Computed values

CdMg5S6 (space group P3m1, no. 156)
functional: HSEsol
mean atomic volume: 23 Å³ per atom

Np2Te5 (space group P4_2/nmc, no. 137), +1% strain applied along the [110] axis
functional: GGA-PBEsol
mean atomic volume: 28 Å³ per atom

Sr8NbRuO12 (space group R-3, no. 148)
functional: r²SCAN
magnetization M: 0.0 Bohr magnetons per atom

RuNi2Al3 (space group P-3m1, no. 164)
functional: HSEsol
lowest Γ-point phonon frequency excluding acoustic modes (imaginary reported as negative): 156.7 cm⁻¹

K2SrZn2Se3S (space group P1, no. 1), P1 ordering, 44% unlike pairs
functional: r²SCANh
remark: doubtful: it includes the strain energy of another functional's geometry
ΔE vs. Cm order: -5.648 meV/atom

W3S2Se2Te2 (space group P3m1, no. 156), pressure: 0.5 GPa
functional: GW (G0W0@HSE06)
calculated band-gap energy: 1.1 eV

FeGaAl (space group I4mm, no. 107), pressure: 8 GPa
functional: HSE
mean atomic volume: 12 Å³ per atom

Sc3Ni2Ag (space group P4/mmm, no. 123), using the Sc3Pd2Ag cell parameters
functional: GGA-PBEsol
bulk modulus B0: 72 GPa

PdSiP2 (space group Ima2, no. 46)
functional: GGA-PBEsol
N(E) within ~0.4 eV of EF: 0.338 states/eV per atom

magnesium oxide (MgO) (space group Pm-3m, no. 221), pressure: 4 GPa
functional: LMBJ
calculated minimum direct energy gap: 6.092 eV
observed: MgO (Fm-3m) at ambient pressure: band gap 7.83 eV

C2N2Se (space group Cmce, no. 64), pressure: 6 GPa
functional: HISS
calculated minimum direct energy gap: 4.584 eV

C11H7N (space group P21), +1.5% biaxial strain in the (001) plane
functional: rVV10
conduction-band effective mass: 3.15 m_0

BiInO3 (space group Pnma)
functional: r²SCAN
θD from the mean sound velocity: 360.7 K

ordered Zr1.5Ti0.5NbGe2 (space group Amm2, no. 38)
functional: r²SCAN+SOC
N(E) within ~0.2 eV of EF: 0.444 states/eV per atom

AuIn2 (space group Pnma, no. 62), -2% isotropic strain within the (001) plane
functional: r²SCAN
N(E) within ~0.4 eV of EF: 0.356 states/eV per atom
average of the two in-plane principal stresses (tension taken as positive): -1.028 GPa

Hf6MnAsP (space group P-6, no. 174), FM
functional: r²SCAN
N(E) within ~0.4 eV of EF: 0.632 states/eV per atom
spin polarisation near the Fermi level: -1.48 %